Calculated properties

Q: What does r2SCAN give for an In atom (with a share of the trapped electrons; neighbours O at 2.06, 2.15 and 2.16 Å; nearest metal In at 2.87 Å; 3.64 Å from the defect) at an O vacancy holding one H (charge -1; as H on metal; the missing O was bonded to 2 In and 1 Zn; nearest metals In at 2.0 Å, In at 2.1 Å, Zn at 2.4 Å, Ga at 2.8 Å and Ga at 2.9 Å) in InGaZnO4 (amorphous) (remark: a learned potential made the glass; metals trap two of the electrons, and in HSE06 such forms are almost never as stable as charge +1)?
A: The s-electron gain inside the atomic sphere vs. the same atom with no defect is 0.20.